Computed values

Compound; Space group; System; Functional; Remark; Result
Sc2InN3; P-3m1; -1% uniaxial strain along [0001]; DFT-PBE; -; conduction-band effective mass 0.53 mₑ
MnCu2; Pnma; -; DFT-PBE; -; magnetization M 0.00 μ_B/atom
Ga3Ag; Cmmm; -; SevenNet-l3i5 (machine-learned potential); doubtful: it relaxed to a cell whose proportions differ from the given one's by over 8%; frequency of the lowest Γ-point optical mode (negative values denote imaginary frequencies) -26.31 1/cm
tin(II) chloride (SnCl2); -; 2D slab, with the lattice vectors of PbCl2; SCAN; -; electron affinity χ 4.40 eV